| Formula | Space group | Case | Theory | Result | expt. |
|---|---|---|---|---|---|
| cesium mercury selenide Cs2Hg3Se4 | Ibam | - | PBE | volume 34.8 Å³/atom | - |
| lithium iron sulfide Li2Fe4S7 | P1 | - | r2SCAN | largest atomic moment 3.44 μB; magnetisation 0.00 T; lead of parallel spins over the best other order -481 meV per magnetic atom | - |
| ZrSe4 | Cmmm | - | HSE06+D3 | energy of formation -0.54 eV/atom | - |
| barium oxide BaO | P63/mmc | - | r2SCAN | density 5.12 g/cm³; energy above competing phases 42 meV/atom; cohesive energy 5.16 eV/atom | BaO (Fm-3m): cohesive energy 235 kcal/mol (six-coordinate structure); BaO (halite, Fm-3m): density 6.09 g/cm³ (calculated from molar volume) |
| potassium silver telluride KAgTe | I4/mmm | - | PBE | energy of formation -0.57 eV/atom | - |
| zinc indium tin nitride ZnInSnN3 | Cc | - | HSE06 with spin-orbit coupling | excess of the least direct gap over the band gap by HSE06 with spin-orbit coupling 0.00 eV; narrowing of HSE06's band gap by spin-orbit coupling 0.00 eV | - |
| iron titanium oxide Fe7TiO12 | R-3m | - | r2SCAN+U | calculated band gap 0.00 eV | - |
| Si2BrF7 | P1 | - | rev-vdW-DF2 | density 2.37 g/cm³; energy above competing phases 14 meV/atom | - |
| Bi2O2Se | I4/mmm | - | r2SCAN+rVV10 | net moment 0.00 μB/atom | - |
| cobalt iron scandium oxide CoFe3Sc2O8 | Imm2 | - | r2SCAN+U | density 4.62 g/cm³; energy above competing phases 41 meV/atom | - |
| Al2Si3O8F2 | Cm | - | r2SCAN | volume 12.8 Å³/atom | - |
| Ta2NaBS2 | R-3m | spin-unpolarized | r2SCAN | calculated band gap 0.00 eV | - |
| iron germanide Fe3Ge | I4/mmm | - | r2SCAN | net moment 1.92 μB/atom | Fe3Ge (ε (hexagonal), P63/mmc): saturation moment per atom 1.65 μB |
| niobium nickel phosphide NbNiP2 | Pnma | - | r2SCAN | energy of formation -0.80 eV/atom | - |
| CsBaBi | P-62m | - | HSE06 | calculated least direct gap 0.68 eV | - |
| terbium rhenium silicide TbReSi2 | Cmcm | - | PBE | volume 18.1 Å³/atom | - |
| Li2Ni3Ge | R-3m | - | r2SCAN | volume 12.6 Å³/atom | - |
| copper beryllium iodide Cu3BeI5 | P1 | - | r2SCAN+rVV10 | calculated band gap 2.43 eV | - |
| Mg2(H2PO2)3(OH) | C2 | - | PBE | net moment 0.00 μB/atom | - |
| intermetallic MgMnNiGa | F-43m | - | PBE | energy of formation -0.08 eV/atom | - |
| niobium gold hydride Nb3AuH2 | Ama2 | - | r2SCAN | energy of formation -0.20 eV/atom | - |
| chalcopyrite GaCuSe2 | I-42d | - | HSE06 | calculated least direct gap 1.41 eV | band gap 1.67 eV (chalcopyrite, direct) |
| lithium thallium oxide LiTlO2 | P2/m | - | r2SCAN | energy of formation -1.20 eV/atom | - |
| beryllium indium iodide BeIn2I6 | P1 | - | PBEsol | volume 39.7 Å³/atom | - |